Simulation summary

MACE-MPA-0 (machine-learned potential) predicts that the (110) surface of Sc3Te4 [C2/m] (7.8 Å film) has a surface energy σ of 0.51 J/m^2.
BEEF-vdW gives the (111) vacancy-ordered double perovskite rubidium hexachlorozirconate surface [Fm-3m] (slab thickness = 17.5 Å) (remark: doubtful: it includes the strain energy of another functional's geometry) a surface energy σ of 0.13 J/m^2.